First-principles data

[PBEsol] tetragonal Rb2SrMgBi2 (space group P-4m2): shear modulus (Hill average) = 9.45 GPa, Young's modulus (Hill average) = 24.08 GPa, elastic constant C11 = 34.37 GPa, elastic constant C12 = 9.84 GPa, elastic constant C13 = 10.97 GPa
[PET-MAD-S 1.6 (machine-learned potential)] ScInN2 (space group R-3m): shear modulus (Hill average) = 114.2 GPa, Young's modulus (Hill average) = 286.4 GPa, elastic constant C11 = 384.5 GPa, elastic constant C12 = 109.3 GPa, elastic constant C13 = 94.78 GPa, elastic constant C33 = 375.3 GPa
[MACE-MPA-0 (machine-learned potential)] FeCo2In4 (space group I4/mmm): shear modulus (Hill average) = 44.33 GPa, Young's modulus (Hill average) = 114.9 GPa, elastic constant C11 = 129.9 GPa, elastic constant C12 = 73.16 GPa, elastic constant C13 = 75.06 GPa, elastic constant C33 = 142.4 GPa
[SevenNet-0 (machine-learned potential)] monoclinic WIrCuAl3 (space group P2/m) (remark: doubtful: it relaxed to a cell whose proportions differ from the given one's by over 8%): shear modulus (Hill average) = 45.12 GPa, Young's modulus (Hill average) = 121.5 GPa, Poisson's ratio (Hill average) = 0.346, longitudinal speed of sound in a polycrystal = 4.781 km/s, transverse speed of sound in a polycrystal = 2.320 km/s, elastic Debye temperature = 300.8 K
[PBEsol] orthorhombic AgTlTe (space group Pnma): shear modulus (Hill average) = 11.91 GPa, Young's modulus (Hill average) = 32.88 GPa, Poisson's ratio (Hill average) = 0.381, longitudinal speed of sound in a polycrystal = 2.610 km/s, transverse speed of sound in a polycrystal = 1.145 km/s
[PET-MAD-S 1.6 (machine-learned potential)] orthorhombic Hf2AlSi2 (space group Immm): shear modulus (Hill average) = 87.75 GPa, Young's modulus (Hill average) = 216.2 GPa, Poisson's ratio (Hill average) = 0.232, longitudinal speed of sound in a polycrystal = 5.326 km/s, transverse speed of sound in a polycrystal = 3.146 km/s, elastic Debye temperature = 407.7 K
[PET-OMat-S (machine-learned potential)] WMoIrRu (space group Pmmm): shear modulus (Hill average) = 144.3 GPa, Young's modulus (Hill average) = 373.9 GPa, Poisson's ratio (Hill average) = 0.295, longitudinal speed of sound in a polycrystal = 5.596 km/s, transverse speed of sound in a polycrystal = 3.016 km/s, elastic Debye temperature = 406.5 K
[rVV10] rhombohedral BaSb2Te4 (space group R-3m): shear modulus (Hill average) = 18.77 GPa, Young's modulus (Hill average) = 47.56 GPa, elastic constant C11 = 60.37 GPa, elastic constant C12 = 16.83 GPa, elastic constant C13 = 25.91 GPa
[PET-OMAD-S (machine-learned potential)] orthorhombic Sc2YN3 (space group Pmmn): shear modulus (Hill average) = 142.6 GPa, Young's modulus (Hill average) = 339.9 GPa, Poisson's ratio (Hill average) = 0.191, longitudinal speed of sound in a polycrystal = 8.638 km/s, transverse speed of sound in a polycrystal = 5.336 km/s, elastic Debye temperature = 761.1 K
[SevenNet-l3i5 (machine-learned potential)] MgNiIn (space group I4mm): shear modulus (Hill average) = 21.29 GPa, Young's modulus (Hill average) = 58.21 GPa, elastic constant C11 = 94.27 GPa, elastic constant C12 = 82.13 GPa, elastic constant C13 = 65.10 GPa, elastic constant C33 = 70.60 GPa
[PET-OMat-S (machine-learned potential)] Ga7N3As4 (space group R3): shear modulus (Hill average) = 55.67 GPa, Young's modulus (Hill average) = 138.0 GPa, elastic constant C11 = 174.6 GPa, elastic constant C12 = 50.73 GPa, elastic constant C13 = 38.94 GPa, elastic constant C33 = 187.8 GPa
[MACE-MPA-0 (machine-learned potential)] tetragonal YTiSe (space group P4/nmm): shear modulus (Hill average) = 41.43 GPa, Young's modulus (Hill average) = 104.2 GPa, elastic constant C11 = 115.8 GPa, elastic constant C12 = 70.52 GPa, elastic constant C13 = 44.28 GPa, elastic constant C33 = 100.8 GPa
[PBEsol] PbZrO3 (space group Imma): shear modulus (Hill average) = 71.84 GPa, Young's modulus (Hill average) = 188.0 GPa, Poisson's ratio (Hill average) = 0.308, longitudinal speed of sound in a polycrystal = 5.609 km/s, transverse speed of sound in a polycrystal = 2.953 km/s
[PET-OMat-S (machine-learned potential)] Ir2RhNi (space group I-4m2): shear modulus (Hill average) = 143.1 GPa, Young's modulus (Hill average) = 367.9 GPa, elastic constant C11 = 413.0 GPa, elastic constant C12 = 219.4 GPa, elastic constant C13 = 217.4 GPa, elastic constant C33 = 440.9 GPa
[PET-OMAD-S (machine-learned potential)] Ca5S4Se (space group I4/mmm): shear modulus (Hill average) = 38.74 GPa, Young's modulus (Hill average) = 95.22 GPa, elastic constant C11 = 107.6 GPa, elastic constant C12 = 45.38 GPa, elastic constant C13 = 22.67 GPa, elastic constant C33 = 130.5 GPa
[SevenNet-0 (machine-learned potential)] rhombohedral Mg2BiSbO6 (space group R-3): shear modulus (Hill average) = 68.54 GPa, Young's modulus (Hill average) = 176.0 GPa, elastic constant C11 = 236.4 GPa, elastic constant C12 = 97.22 GPa, elastic constant C13 = 83.50 GPa, elastic constant C33 = 222.3 GPa
[PBEsol] RbIF6 (space group R-3): shear modulus (Hill average) = 6.42 GPa, Young's modulus (Hill average) = 16.05 GPa, elastic constant C11 = 22.20 GPa, elastic constant C12 = 7.07 GPa, elastic constant C13 = 3.92 GPa
[PET-MAD-S 1.6+D3(BJ) (machine-learned potential)] rhombohedral In3Ga2As2Bi3 (space group R3m): shear modulus (Hill average) = 23.56 GPa, Young's modulus (Hill average) = 60.41 GPa, elastic constant C11 = 80.92 GPa, elastic constant C12 = 30.40 GPa, elastic constant C13 = 25.85 GPa, elastic constant C33 = 90.34 GPa
[PET-MAD-S 1.6 (machine-learned potential)] orthorhombic Sr2MgBi2 (space group Cmc21): shear modulus (Hill average) = 17.90 GPa, Young's modulus (Hill average) = 43.87 GPa, Poisson's ratio (Hill average) = 0.226, longitudinal speed of sound in a polycrystal = 2.984 km/s, transverse speed of sound in a polycrystal = 1.776 km/s, elastic Debye temperature = 177.1 K
[PBEsol] monoclinic K2SnHfTe3Se (space group Pm): shear modulus (Hill average) = 19.28 GPa, Young's modulus (Hill average) = 47.93 GPa, highest zone-centre vibration of the computed cell = 158.0 cm⁻¹, energy of mixing from K2SnHfSe4 and K2SnHfTe4 in the P2/m structure = 8.464 meV/atom, Poisson's ratio (Hill average) = 0.243, longitudinal speed of sound in a polycrystal = 3.227 km/s
[SevenNet-0 (machine-learned potential)] tetragonal MoRu4Al3 (space group P4/mmm): shear modulus (Hill average) = 62.11 GPa, Young's modulus (Hill average) = 171.9 GPa, elastic constant C11 = 333.8 GPa, elastic constant C12 = 188.4 GPa, elastic constant C13 = 204.0 GPa, elastic constant C33 = 366.7 GPa
[SevenNet-l3i5 (machine-learned potential)] monoclinic Nb2W2CN3 (space group Pm): shear modulus (Hill average) = 125.1 GPa, Young's modulus (Hill average) = 332.4 GPa, Poisson's ratio (Hill average) = 0.329, longitudinal speed of sound in a polycrystal = 6.491 km/s, transverse speed of sound in a polycrystal = 3.278 km/s, elastic Debye temperature = 494.5 K
[PET-OMAD-S (machine-learned potential)] rhombohedral CdIn4P4Se (space group R3m): shear modulus (Hill average) = 27.60 GPa, Young's modulus (Hill average) = 72.00 GPa, elastic constant C11 = 104.6 GPa, elastic constant C12 = 41.85 GPa, elastic constant C13 = 36.43 GPa, elastic constant C33 = 113.2 GPa
[MACE-MPA-0 (machine-learned potential)] CaZr2SO8 (space group Cmmm): shear modulus (Hill average) = 78.85 GPa, Young's modulus (Hill average) = 203.2 GPa, Poisson's ratio (Hill average) = 0.289, longitudinal speed of sound in a polycrystal = 7.742 km/s, transverse speed of sound in a polycrystal = 4.220 km/s, elastic Debye temperature = 612.9 K